{"compound": "rutile-type TiO2 with 1 substitutional B on the Ti sublattice and 1 interstitial H per 8-formula-unit cell", "system": "lowest arrangement found, stress-free, space group P1", "method": "r2SCAN+rVV10", "remark": "not checked against measurements", "share of O in the valence band edge": 0.96, "share of Ti in the conduction band edge": 0.95}